Computed values

monoclinic HfO$_2$ (P2$_1$/c), yttrium at the hafnium position, charge 0, spin 1/2, about C1 symmetry, nucleus: Hf with 7 O at 2.04 to 2.22 Å, 2.14 Å from the atom with the most spin, mean of 2 alike
functional: HSE06 hybrid DFT
remark: a lower, rearranged state exists; the isotropic part lacks core polarization
isotropic ¹⁷⁷Hf hyperfine coupling a: -17.6 MHz
axial ¹⁷⁷Hf hyperfine coupling b (A∥ = a + 2b): -0.73 MHz